NbPtP2F2 (P3m1), at 1.5 GPa | revPBE | electronic DOS in a window of about ±0.2 eV centered on the Fermi energy: 0.516 states/eV per atom
Na5InS4 (P21/m), -0.75% biaxial strain in the (010) plane | DFT (PBEsol) | cell parameter a: 6.650 Å | unit-cell edge length b: 8.814 Å | unit-cell edge length c: 7.748 Å | density: 2.618 g cm⁻³ | mean NN distance: 2.619 Å | shortest center-to-vertex distance in the In coordination polyhedron: 2.471 Å
PtCu6 (R-3m, #166), at 5 GPa | MEAM (force field) | mean atomic volume: 12.2 Å³/atom
NaLaPt10 (P6/mmm) | DFT (PBEsol) | electronic DOS in a window of about ±0.4 eV centered on the Fermi energy: 0.674 states/eV per atom
MgPt3O6 (Cmmm, #65) | LAK (remark: doubtful: it includes the strain energy of another functional's geometry) | heat of formation: -1.25 eV atom⁻¹
MoSe2, atomically thin sheet, -1.2% uniaxial strain in its plane, at right angles to a shortest lattice vector | DFT (PBEsol) | lowest Γ-point phonon frequency excluding acoustic modes (imaginary reported as negative): 167.6 cm^-1
InAlBN3 (P3m1, #156) | DFT (PBE) | mean atomic volume: 10.8 Å³/atom
ordered Hg0.5Zn0.5Te (R3m, #160), +3.6% biaxial strain in the (11-20) plane | Stillinger-Weber (force field) (remark: without LO-TO splitting) | highest optical phonon frequency at Γ: 256 cm^-1
CaMnSnO4 (Imma, #74), +3% uniaxial strain along [100] | rigid-ion Morse (force field) | mean atomic volume: 14.0 Å³/atom
HfZrSnSe6 (P3m1, #156), on the lattice of HfZrTiSe6 | HSE06 hybrid DFT (remark: doubtful: the step to a band edge, which was taken from another method's bands, may not hold here) | calculated E_g^dir: 1.373 eV
InSbSeTe2, atomically thin sheet, on the lattice of BiSbSeTe2 | HSE06 hybrid DFT | calculated E_g^dir: 1.204 eV
Ti2NbWCo8 (Pmm2, #25), -1% biaxial strain in the (010) plane | DFT (PBEsol) (remark: doubtful) | ΔE vs. the undeformed cell: 3.932 meV per atom
Cu3Au-type PdCu3, on the lattice of AuCu3 | PET-MAD-S 1.6 (machine-learned potential) | modulus of rigidity (Hill average): 44.26 GPa | modulus of elasticity (Hill average): 115.4 GPa | elastic stiffness c11: 132.9 GPa | elastic stiffness c12: 80.36 GPa | elastic stiffness c44: 62.76 GPa | Poisson's ratio (Hill): 0.303
ordered Sn0.1875Si0.3125Ge0.5 (Cm, #8), Cm order with 54% unlike pairs | DFT (PBE) (remark: doubtful: the gap is so narrow that the bands may be crossed or inverted) | calculated E_g^dir: 0.047 eV
ScTaO4 (Pbcn, #60) | DFT (PBE) | heat of formation: -3.12 eV atom⁻¹
GaAl2B2N5 (Cm, #8), +2% uniaxial strain along [001], other dimensions held | DFT (PBEsol) | electron band mass: 0.41 m_e